| Formula | System | Functional | Remark | Core-level Hf 4f7/2 binding-energy shift (relative to the substrate's own line) [eV] | Initial-state part of the Hf 4f7/2 shift (relative to the substrate's own line) [eV] | Final-state (screening) part of the Hf 4f7/2 shift (relative to the substrate's own line) [eV] |
|---|---|---|---|---|---|---|
| bare monoclinic HfO2(-111) | surface Hf atom (bonded to 6 O and H; 1.4 Å below the adsorbate-free surface's top heavy atom) beside intact adsorbed SiH3(NiPr2), coverage 0.76 per nm² | r2SCAN ΔSCF on r2SCAN+rVV10 geometries | its lab check passed, but had no case like this; at best metastable, as a reacted form is lower; less sure for a transition metal in a compound | -0.01 | 0.03 | -0.04 |